{"formula": "Zn2CdMgO4", "sg": "P3m1", "case": "P3m1 chemical order, 40% hetero-pairs", "xc": "DFT (PBE)", "energy relative to the P3m1 order with 20% unlike pairs [meV/atom]": -3.776}
{"formula": "Hf2SSeTe2", "sg": "P3m1", "case": "P3m1 order with 10% unlike pairs", "xc": "r2SCAN+rVV10", "remark": "doubtful: it includes the strain energy of another functional's geometry", "energy relative to the P3m1 order with 20% unlike pairs [meV/atom]": 2.964}